According to DFT-r2SCAN, CoFeLa in Imma has a shear modulus of 23 GPa and a Young's modulus of 62 GPa. According to DFT-r2SCAN, GaScO3 in P6_3/mmc has a shear modulus of 93 GPa and a Young's modulus of 242 GPa. At the DFT-r2SCAN level, HgY2O4 in C2/m shows a shear modulus of 53 GPa and a Young's modulus of 138 GPa. At the r²SCAN+U level, VY3O6 in R-3 shows a shear modulus of 26 GPa and a Young's modulus of 73 GPa. At the DFT-r2SCAN level, Y4AsS3 in I4/mmm shows a shear modulus of 54 GPa and a Young's modulus of 135 GPa. According to DFT-r2SCAN, defect chalcopyrite Ga2ZnS4 has a shear modulus of 32 GPa and a Young's modulus of 79.4 GPa. According to DFT-r2SCAN, andalusite (Al2SiO5) has a shear modulus of 98 GPa and a Young's modulus of 243 GPa. Experiment gives it a shear modulus of 97.7 GPa (andalusite, single crystal, Reuss average from single-crystal constants, Brillouin scattering). Experiment gives Al2SiO5 (sillimanite, Pnma) a Young's modulus of 235.9 GPa. According to r²SCAN+rVV10, AgBaTeF in P4/nmm has a shear modulus of 18 GPa and a Young's modulus of 49 GPa. According to DFT-r2SCAN, Ga3Fe2 in P-3m1 has a shear modulus of 61 GPa and a Young's modulus of 153 GPa. At the DFT-r2SCAN level, Al3Sr3N5 in P-1 shows a shear modulus of 57 GPa and a Young's modulus of 147 GPa. At the DFT-r2SCAN level, BiAuPd4 in C2/m shows a shear modulus of 29 GPa and a Young's modulus of 82 GPa. According to DFT-r2SCAN, MnScSi2 in Pbam has a shear modulus of 95 GPa and a Young's modulus of 220 GPa.